Calculated properties

With r2SCAN, we obtain for ordered Mg0.5Zn0.5O in Pmm2, No. 25 (P-4m2 order) an energy per atom referenced to the Pm atomic arrangement of -1.743 meV/atom. With PBE, we obtain for MoSeTe in Pmmn, No. 59 (remark: doubtful: it includes the strain energy of another functional's geometry) an energy per atom referenced to the Pm atomic arrangement of -9.942 meV/atom.